DFT results

hcp Ru (space group P63/mmc), O migration by the interstitial mechanism, path: the lowest for long-range travel along one line / DFT-r2SCAN (remark: the same calculation in PBEsol missed its lab check) / migration volume (positive if pressure raises the barrier): 0.2 Å³ / slope of the migration barrier with tensile biaxial strain in the (001) plane: -303 meV/% / slope of the migration barrier with tensile strain under uniaxial stress along [100]: -112 meV/%
rock-salt TiN (space group Fm-3m), H migration by the interstitial mechanism, path: the lowest for long-range travel / DFT-r2SCAN (remark: a rival form or path lies close; not checked against measurements) / migration volume (positive if pressure raises the barrier): 0.1 Å³ / slope of the migration barrier with tensile biaxial strain in the (001) plane: -4 meV/% / slope of the migration barrier with tensile strain under uniaxial stress along [100]: -2 meV/%
hcp Co, vacancy-mediated Nb diffusion on the Co sublattice, path: the lowest for long-range travel / RPBE (remark: a rival form or path lies close; this method missed its lab check) / migration volume (positive if pressure raises the barrier): 2.8 Å³ / slope of the migration barrier with tensile biaxial strain in the (001) plane: -28 meV/% / slope of the migration barrier with tensile strain under uniaxial stress along [100] (minimum over orientations): -46 meV/% / slope of the migration barrier with tensile strain under uniaxial stress along [100] (maximum over orientations): 50 meV/%
α-Al2O3, S diffusing interstitially, path: the lowest for long-range travel, charge +2 / DFT-r2SCAN (remark: a rival form or path lies close; not checked against measurements) / migration volume (positive if pressure raises the barrier): 2.9 Å³ / slope of the migration barrier with tensile biaxial strain in the (001) plane: -39 meV/% / slope of the migration barrier with tensile strain under uniaxial stress along [100] (minimum over orientations): -98 meV/% / slope of the migration barrier with tensile strain under uniaxial stress along [100] (maximum over orientations): 104 meV/%
monoclinic HfO2, vacancy-mediated S diffusion on the O sublattice, path: the lowest for long-range travel within one plane, charge 0 / DFT-r2SCAN (remark: a rival form or path lies close; not checked against measurements) / migration volume (positive if pressure raises the barrier): 4.6 Å³ / slope of the migration barrier with tensile biaxial strain in the (001) plane: -98 meV/% / slope of the migration barrier with tensile strain under uniaxial stress along [100]: -59 meV/%
C54 TiSi2 (space group Fddd), Al migration by the vacancy mechanism, path: the lowest for long-range travel within one plane, on Ti's site, paired with a vacancy of Ti / DFT-PBEsol (remark: a rival form or path lies close; not checked against measurements) / migration volume (positive if pressure raises the barrier): 8.8 Å³ / slope of the migration barrier with tensile biaxial strain in the (001) plane: -147 meV/% / slope of the migration barrier with tensile strain under uniaxial stress along [100]: -32 meV/%
rhombohedral LaAlO3 (space group R-3c), B diffusing interstitially, path: the lowest for long-range travel within one plane, charge +3 / DFT-PBEsol (remark: rough, as the host's stress is far from linear; a rival form or path lies close; depends on the cell's size; not checked against measurements) / migration volume (positive if pressure raises the barrier): 3.8 Å³ / slope of the migration barrier with tensile biaxial strain in the (001) plane: 193 meV/% / slope of the migration barrier with tensile strain under uniaxial stress along [100] (minimum over orientations): -102 meV/% / slope of the migration barrier with tensile strain under uniaxial stress along [100] (maximum over orientations): 199 meV/%
Mo, vacancy-mediated Zr diffusion on the Mo sublattice, path: the lowest for long-range travel / DFT-r2SCAN (remark: the same calculation in PBEsol missed its lab check) / migration volume (positive if pressure raises the barrier): 0.1 Å³ / slope of the migration barrier with tensile biaxial strain in the (110) plane (minimum over orientations): -46 meV/% / slope of the migration barrier with tensile biaxial strain in the (110) plane (maximum over orientations): 55 meV/% / slope of the migration barrier with tensile strain under uniaxial stress along [100] (minimum over orientations): -6 meV/% / slope of the migration barrier with tensile strain under uniaxial stress along [100] (maximum over orientations): 8 meV/%
Si, Ge diffusing interstitially, path: the lowest for long-range travel, charge 0 / DFT-PBEsol (remark: a rival form or path lies close; the same calculation in r2SCAN missed its lab check) / migration volume (positive if pressure raises the barrier): 1.4 Å³ / slope of the migration barrier with tensile biaxial strain in the (001) plane (minimum over orientations): -47 meV/% / slope of the migration barrier with tensile biaxial strain in the (001) plane (maximum over orientations): 38 meV/% / slope of the migration barrier with tensile strain under uniaxial stress along [110] (minimum over orientations): -62 meV/% / slope of the migration barrier with tensile strain under uniaxial stress along [110] (maximum over orientations): 40 meV/%
Ag, vacancy-mediated Pd diffusion on the Ag sublattice, path: the lowest for long-range travel / DFT-r2SCAN (remark: a rival form or path lies close; the same calculation in PBEsol missed its lab check) / migration volume (positive if pressure raises the barrier): 3.4 Å³ / slope of the migration barrier with tensile biaxial strain in the (111) plane (minimum over orientations): -24 meV/% / slope of the migration barrier with tensile biaxial strain in the (111) plane (maximum over orientations): -24 meV/% / slope of the migration barrier with tensile strain under uniaxial stress along [100] (minimum over orientations): -57 meV/% / slope of the migration barrier with tensile strain under uniaxial stress along [100] (maximum over orientations): 24 meV/%
beta-Ga2O3, Fe diffusing interstitially, path: the lowest for long-range travel along one line, charge +2 / DFT-PBEsol (remark: a rival form or path lies close; not checked against measurements) / migration volume (positive if pressure raises the barrier): -3.0 Å³
cubic Y2O3 (space group Ia-3), N migration by the vacancy mechanism, path: the lowest for long-range travel, on O's site, paired with a vacancy of O, charge +1 / DFT-PBEsol (remark: a rival form or path lies close; not checked against measurements) / migration volume (positive if pressure raises the barrier): 4.5 Å³ / slope of the migration barrier with tensile biaxial strain in the (001) plane (minimum over orientations): -135 meV/% / slope of the migration barrier with tensile biaxial strain in the (001) plane (maximum over orientations): 9 meV/% / slope of the migration barrier with tensile strain under uniaxial stress along [110] (minimum over orientations): -81 meV/% / slope of the migration barrier with tensile strain under uniaxial stress along [110] (maximum over orientations): 11 meV/%
ZnO, vacancy-mediated Ti diffusion on the Zn sublattice, path: the lowest for long-range travel within one plane, charge 0 / DFT-r2SCAN (remark: a rival form or path lies close; not checked against measurements) / migration volume (positive if pressure raises the barrier): -9.0 Å³ / slope of the migration barrier with tensile biaxial strain in the (001) plane: 162 meV/% / slope of the migration barrier with tensile strain under uniaxial stress along [100] (minimum over orientations): -15 meV/% / slope of the migration barrier with tensile strain under uniaxial stress along [100] (maximum over orientations): 112 meV/%
C (space group Fd-3m), vacancy-mediated Ge diffusion on the C sublattice, path: the lowest for long-range travel, charge -2 / DFT-r2SCAN (remark: this method missed its lab check) / migration volume (positive if pressure raises the barrier): 5.4 Å³ / slope of the migration barrier with tensile biaxial strain in the (001) plane (minimum over orientations): -456 meV/% / slope of the migration barrier with tensile biaxial strain in the (001) plane (maximum over orientations): 96 meV/% / slope of the migration barrier with tensile strain under uniaxial stress along [110] (minimum over orientations): -225 meV/% / slope of the migration barrier with tensile strain under uniaxial stress along [110] (maximum over orientations): 285 meV/%
orthorhombic NiSi (space group Pnma), vacancy-mediated Ge diffusion on the Si sublattice, path: the lowest for long-range travel along one line / DFT-r2SCAN (remark: a rival form or path lies close; not checked against measurements) / migration volume (positive if pressure raises the barrier): 5.0 Å³ / slope of the migration barrier with tensile biaxial strain in the (001) plane: -84 meV/% / slope of the migration barrier with tensile strain under uniaxial stress along [100]: -56 meV/%
monoclinic ZrO2, Au diffusing interstitially, path: the lowest for long-range travel within one plane, charge +3 / DFT-r2SCAN (remark: a rival form or path lies close; not checked against measurements) / migration volume (positive if pressure raises the barrier): 22.4 Å³ / slope of the migration barrier with tensile biaxial strain in the (001) plane: 140 meV/% / slope of the migration barrier with tensile strain under uniaxial stress along [100]: -57 meV/%
BN (space group F-43m), C migration by the interstitial mechanism, path: the lowest for long-range travel, charge 0 / DFT-HSE06 (remark: a rival form or path lies close; not checked against measurements) / migration volume (positive if pressure raises the barrier): -0.2 Å³ / slope of the migration barrier with tensile biaxial strain in the (001) plane (minimum over orientations): -105 meV/% / slope of the migration barrier with tensile biaxial strain in the (001) plane (maximum over orientations): 185 meV/% / slope of the migration barrier with tensile strain under uniaxial stress along [110] (minimum over orientations): -171 meV/% / slope of the migration barrier with tensile strain under uniaxial stress along [110] (maximum over orientations): 117 meV/%
diamond-cubic Ge (space group Fd-3m), He migration by the interstitial mechanism, path: the lowest for long-range travel, charge 0 / DFT-r2SCAN (remark: this method missed its lab check) / migration volume (positive if pressure raises the barrier): 2.6 Å³ / slope of the migration barrier with tensile biaxial strain in the (001) plane: -15 meV/% / slope of the migration barrier with tensile strain under uniaxial stress along [110] (minimum over orientations): -25 meV/% / slope of the migration barrier with tensile strain under uniaxial stress along [110] (maximum over orientations): 10 meV/%
4H-SiC (space group P63mc), N migration by the interstitial mechanism, path: the lowest for long-range travel within one plane, charge -1 / DFT-r2SCAN (remark: a rival form or path lies close; not checked against measurements) / migration volume (positive if pressure raises the barrier): 1.4 Å³ / slope of the migration barrier with tensile biaxial strain in the (001) plane: 8 meV/% / slope of the migration barrier with tensile strain under uniaxial stress along [100] (minimum over orientations): -65 meV/% / slope of the migration barrier with tensile strain under uniaxial stress along [100] (maximum over orientations): 140 meV/%
GaP, vacancy-mediated Al diffusion on the Ga sublattice, path: the lowest for long-range travel, charge -3 / DFT-r2SCAN (remark: a rival form or path lies close; not checked against measurements) / migration volume (positive if pressure raises the barrier): 0.2 Å³ / slope of the migration barrier with tensile biaxial strain in the (001) plane (minimum over orientations): -52 meV/% / slope of the migration barrier with tensile biaxial strain in the (001) plane (maximum over orientations): 98 meV/% / slope of the migration barrier with tensile strain under uniaxial stress along [110] (minimum over orientations): -28 meV/% / slope of the migration barrier with tensile strain under uniaxial stress along [110] (maximum over orientations): 64 meV/%
HfZrO4 (space group Pc), S diffusing interstitially, an ordered alloy, path: the lowest for long-range travel along one line, charge +2 / DFT-PBEsol (remark: a rival form or path lies close; not checked against measurements) / migration volume (positive if pressure raises the barrier): 7.2 Å³ / slope of the migration barrier with tensile biaxial strain in the (001) plane: -248 meV/% / slope of the migration barrier with tensile strain under uniaxial stress along [100]: -110 meV/%
cassiterite (SnO2), vacancy-mediated Cl diffusion on the O sublattice, path: the lowest for long-range travel, charge +3 / DFT-PBEsol (remark: a rival form or path lies close; not checked against measurements) / migration volume (positive if pressure raises the barrier): 0.5 Å³ / slope of the migration barrier with tensile biaxial strain in the (001) plane: 33 meV/% / slope of the migration barrier with tensile strain under uniaxial stress along [100] (minimum over orientations): -6 meV/% / slope of the migration barrier with tensile strain under uniaxial stress along [100] (maximum over orientations): 19 meV/%
wurtzite AlN (space group P63mc), Ga migration by the vacancy mechanism, path: the lowest for long-range travel within one plane, on Al's site, paired with a vacancy of Al, charge -3 / DFT-HSE06 (remark: a rival form or path lies close; not checked against measurements) / migration volume (positive if pressure raises the barrier): -2.8 Å³ / slope of the migration barrier with tensile biaxial strain in the (001) plane: 121 meV/% / slope of the migration barrier with tensile strain under uniaxial stress along [100] (minimum over orientations): -12 meV/% / slope of the migration barrier with tensile strain under uniaxial stress along [100] (maximum over orientations): 150 meV/%
hexagonal La2O3 (space group P-3m1), Sn migration by the interstitial mechanism, path: the lowest for long-range travel within one plane, charge +4 / DFT-r2SCAN (remark: a rival form or path lies close; not checked against measurements) / migration volume (positive if pressure raises the barrier): 9.1 Å³ / slope of the migration barrier with tensile biaxial strain in the (001) plane: 0 meV/% / slope of the migration barrier with tensile strain under uniaxial stress along [100] (minimum over orientations): -29 meV/% / slope of the migration barrier with tensile strain under uniaxial stress along [100] (maximum over orientations): 18 meV/%